First-principles data

[r2SCAN meta-GGA] Mg2CoMn3O8 (C2/m): volume = 10.5 A^3/atom
[phonons at Γ and the response to a field (r2SCAN+rVV10)] K2TlTaTe4 (I-42m), temperature: 300, carriers: holes, doping: 19: relative permittivity εr (static, AMSET input) = 12.1, effective polar-optical-phonon (POP) energy = 11 meV